With HSE06 hybrid DFT, we obtain for TiNbMoGa (P4mm) a density of states within about 0.2 eV of the Fermi energy of 0.249 states/eV per atom, a Fermi-surface average of vF of 3.013 10⁵ m/s, a shear modulus (VRH average) of 89.26 GPa, a Young's modulus (Voigt–Reuss–Hill average) of 228.9 GPa, an elastic stiffness constant C11 of 312.3 GPa and an elastic stiffness constant C12 of 116.4 GPa.

Calculations on W2CrSe4Te2 (P3m1) (ε = -3.6% along [0001], all other strain components zero) with rVV10 (remark: not the ground state; doubtful; without LO-TO splitting) yield an ω_max(Γ) of 330 cm-1.